compound	space group	system	theory	remark	result	measured
In4Al3NP6	R3m	-	SevenNet-0 (machine-learned potential)	without LO-TO splitting	highest-frequency Γ mode without LO–TO splitting 486 cm^-1	-
trigonal TiSi$_2$C$_3$	P3m1, trigonal	(10$\bar{1}$0) biaxial strain, ε = -0.5%	DFT-r2SCAN	-	c lattice constant 7.829 Å; crystal density 3.474 g/cm³; mean nearest-neighbour distance 1.905 Å; smallest first-neighbour distance of titanium 1.981 Å; longest Ti–neighbour distance in the first coordination sphere 2.072 Å; out-of-plane strain normal to (10$\bar{1}$0) 0.243 %	-
Y3ScC2Te2	P3m1	-	PET-OMat-S (machine-learned potential)	-	min. optical phonon freq. at Γ (imag. as negative) 68.62 cm^-1	-
triclinic Cu$_2$BaGeS$_3$Se	P1, triclinic	(100) biaxial strain, ε = +1%	DFT-r2SCAN	-	min. optical phonon freq. at Γ (imag. as negative) 37.11 cm^-1	-
AuAgCl6	P312	-	DFT-HSE06	-	calculated energy gap 0.8 eV	-
chalcopyrite SnZnP$_2$	-	-	DFT-HSE06	-	calculated lowest direct bandgap 1.745 eV	band gap 1.66 eV (chalcopyrite, at Γ)
tetragonal Al$_4$C$_2$SSe	I$\bar{4}$, tetragonal	-	r²SCAN+rVV10	doubtful: it includes the strain energy of another functional's geometry	formation energy -0.7 eV/atom	-
VZn5	Cmmm	-	PBEsol+DMFT	-	max. long-lived d moment (PM state) 1.040 Bohr magnetons; maximum instantaneous local moment of a d shell 2.255 Bohr magnetons; mass enhancement factor 1.905	-
AsNO	I212121	-	DFT-HSE06	-	average volume per atom 15 Å³ per atom	-
tetragonal GaNaFr$_2$Cl$_5$F	I4mm, tetragonal	under +3.6% shear between [110] and [001]	DFT-PBEsol	without LO-TO splitting	highest-frequency Γ mode without LO–TO splitting 439 cm^-1	-
tetragonal Al$_4$P$_2$AsSb	I$\bar{4}$2m, tetragonal	-	DFT-PBEsol	-	aggregate shear-wave velocity V$_S$ 3.431 km s⁻¹; Debye temperature from elastic constants 399.9 K	-
monoclinic Nb$_2$Sc$_5$O$_{12}$	C2/m, monoclinic	(100) biaxial strain, ε = -1.5%	DFT-r2SCAN	without LO-TO splitting	highest-frequency Γ mode without LO–TO splitting 809 cm^-1	-